First-principles data

Within DFT (PBE), a sheet of GaTe (+6% uniaxial strain in its plane, at right angles to a shortest lattice vector, other dimensions held) is found to have an average nearest-neighbor distance of 2.603 angstrom, a thickness between the outermost atoms of 4.911 angstrom, a minimum first-shell coordination distance d_min of Ga of 2.479 angstrom and a longest Ga bond length in the first coordination shell of 2.776 angstrom.
Sn2CGe (R3m, rhombohedral) (-1.5% biaxial strain in the (10-10) plane, other dimensions held) was studied in DFT (PBE), where its average nearest-neighbor distance equals 2.329 angstrom, its minimum first-shell coordination distance d_min of Ge equals 2.554 angstrom and its longest Ge bond length in the first coordination shell equals 2.644 angstrom.